Simulation summary

Formula  Case  Theory  Remark  Mo–O bond distance in the adsorbate [angstrom]
adsorbed MoOCl₄ on Mo(321) with preadsorbed Si at 5.4 atoms/nm²  1.11 nm² cell  rev-vdW-DF2  it may split as it lands  2.05